| compound | space group | case | method | result |
|---|---|---|---|---|
| Ag2Sb2MnSe6 | C2/c | - | r2SCAN meta-GGA | density 6.226 g cm⁻³; average nearest-neighbor distance 2.675 angstrom; unit-cell parameter a 13.36 angstrom; unit cell dimension b 11.79 angstrom; c 6.807 angstrom; β angle of the conventional unit cell 100.7 deg |
| Re2WS4Te2 | P3m1 | - | rev-vdW-DF2 | density 8.167 g cm⁻³; average nearest-neighbor distance 2.512 angstrom; unit-cell parameter a 3.363 angstrom; c 19.51 angstrom; mean bond length between the Re site and its 6 nearest neighbours 2.413 angstrom |
| Sb5Ga3N4As4 | R3m | - | r2SCAN meta-GGA | density 5.434 g cm⁻³; average nearest-neighbor distance 2.325 angstrom; unit-cell parameter a 3.842 angstrom; c 84.17 angstrom; mean radius of the first coordination shell around the antimony site 2.442 angstrom |
| VPbO2 | R-3m | - | r2SCAN meta-GGA | density 8.296 g cm⁻³; average nearest-neighbor distance 2.155 angstrom; unit-cell parameter a 3.117 angstrom; c 20.71 angstrom; mean bond length between the Pb site and its 2 nearest neighbours 2.468 angstrom |
| HgCdSTe | R3m | - | r2SCAN meta-GGA | density 6.427 g cm⁻³; average nearest-neighbor distance 2.626 angstrom; unit-cell parameter a 4.422 angstrom; c 21.64 angstrom; mean radius of the first coordination shell around the cadmium site 2.530 angstrom |
| TaRu2RhAl2 | P4mm | - | r2SCAN meta-GGA | density 10.48 g cm⁻³; average nearest-neighbor distance 2.615 angstrom; unit-cell parameter a 3.085 angstrom; c 8.991 angstrom; mean bond length between the Ta site and its 14 nearest neighbours 2.852 angstrom |
| YGa2AlN4 | C2/m | - | r2SCAN meta-GGA | density 5.944 g cm⁻³; average nearest-neighbor distance 2.065 angstrom; unit-cell parameter a 10.02 angstrom; unit cell dimension b 3.068 angstrom; c 5.705 angstrom; β angle of the conventional unit cell 97.23 deg |
| Ge3Bi2Se2Te4 | R3m | - | r2SCAN+rVV10 | density 6.863 g cm⁻³; average nearest-neighbor distance 2.872 angstrom; unit-cell parameter a 4.155 angstrom; c 63.33 angstrom; mean bond length between the Bi site and its 6 nearest neighbours 3.134 angstrom |
| La6InGa2 | P-62m | - | r2SCAN meta-GGA | density 6.367 g cm⁻³; average nearest-neighbor distance 3.193 angstrom; unit-cell parameter a 8.368 angstrom; c 4.678 angstrom; mean bond length between the Ga site and its 9 nearest neighbours 3.296 angstrom |
| CrNbO3 | R-3 | - | GGA-PBEsol | density 6.173 g cm⁻³; average nearest-neighbor distance 1.977 angstrom; unit-cell parameter a 4.979 angstrom; c 14.50 angstrom; mean bond length between the Cr site and its 3 nearest neighbours 1.953 angstrom |
| LaRu2FeO6 | R3 | - | r2SCAN meta-GGA | density 7.030 g cm⁻³; average nearest-neighbor distance 2.051 angstrom; unit-cell parameter a 5.413 angstrom; c 13.76 angstrom; mean bond length between the Ru site and its 6 nearest neighbours 2.041 angstrom |
| Ni2MnSb | P42/mmc | - | GGA-PBEsol | density 8.836 g cm⁻³; average nearest-neighbor distance 2.552 angstrom; unit-cell parameter a 6.103 angstrom; c 5.935 angstrom |
| SrIr2In9 | P6/mmm | - | r2SCAN meta-GGA | density 8.505 g cm⁻³; average nearest-neighbor distance 2.846 angstrom; unit-cell parameter a 8.934 angstrom; c 4.252 angstrom; mean bond length between the Sr site and its 20 nearest neighbours 4.059 angstrom |
| Y4Sb3Te | Pmm2 | - | r2SCAN meta-GGA | density 5.746 g cm⁻³; average nearest-neighbor distance 3.111 angstrom; unit-cell parameter a 4.370 angstrom; unit cell dimension b 7.415 angstrom; c 7.567 angstrom; mean bond length between the Te site and its 6 nearest neighbours 3.167 angstrom |
| NbMo3Se7Te | P3m1 | - | r2SCAN+D3(BJ) | density 6.876 g cm⁻³; average nearest-neighbor distance 2.561 angstrom; unit-cell parameter a 3.370 angstrom; c 26.05 angstrom; mean bond length between the Mo site and its 6 nearest neighbours 2.566 angstrom |
| Ti2MnPt2CoAl2 | P-4m2 | - | GGA-PBEsol | density 10.06 g cm⁻³; average nearest-neighbor distance 2.592 angstrom; unit-cell parameter a 4.228 angstrom; c 6.037 angstrom; mean bond length between the Pt site and its 8 nearest neighbours 2.598 angstrom |
| Ti5Mo4Fe | P4/mmm | - | GGA-PBEsol | density 7.644 g cm⁻³; average nearest-neighbor distance 2.662 angstrom; unit-cell parameter a 3.071 angstrom; c 15.64 angstrom; mean radius of the first coordination shell around the titanium site 2.764 angstrom |
| Ti2Ta2Cr2C3 | C2/m | - | r2SCAN meta-GGA | density 9.169 g cm⁻³; average nearest-neighbor distance 2.041 angstrom; unit-cell parameter a 10.27 angstrom; unit cell dimension b 3.024 angstrom; c 7.257 angstrom; β angle of the conventional unit cell 106.1 deg |
| ZrFeCo4 | F-43m | - | GGA-PBEsol | density 8.656 g cm⁻³; average nearest-neighbor distance 2.477 angstrom; unit-cell parameter a 6.647 angstrom; mean bond length between the Zr site and its 16 nearest neighbours 2.788 angstrom |
| NaCl-type LuBi | - | -1.5% uniaxial strain along [001] | GGA-PBEsol | density 11.20 g cm⁻³; average nearest-neighbor distance 3.020 angstrom; shortest Lu nearest-neighbour distance 3.020 angstrom; first-shell Lu bond distance (max.) 3.071 angstrom; mean lateral strain ε_lat 0.143 % |
| RuAl5Cu2 | P-6m2 | - | GGA-PBEsol | density 5.256 g cm⁻³; average nearest-neighbor distance 2.628 angstrom; unit-cell parameter a 2.744 angstrom; c 17.59 angstrom; mean bond length between the Al site and its 12 nearest neighbours 2.764 angstrom |
| TaMo2Si3C6 | P3m1 | - | r2SCAN meta-GGA | density 6.220 g cm⁻³; average nearest-neighbor distance 1.942 angstrom; unit-cell parameter a 3.163 angstrom; c 16.31 angstrom; mean bond length between the Ta site and its 4 nearest neighbours 2.045 angstrom |
| MgSn2Cl6 | C2/m | - | r2SCAN+rVV10 | density 3.297 g cm⁻³; average nearest-neighbor distance 2.578 angstrom; unit-cell parameter a 16.02 angstrom; unit cell dimension b 3.893 angstrom; c 7.668 angstrom; β angle of the conventional unit cell 91.03 deg |
| Mg2Ge2NSb3 | C2 | - | HSE06 hybrid DFT | density 4.852 g cm⁻³; average nearest-neighbor distance 2.234 angstrom; unit-cell parameter a 11.96 angstrom; unit cell dimension b 6.153 angstrom; c 5.915 angstrom; β angle of the conventional unit cell 115.7 deg |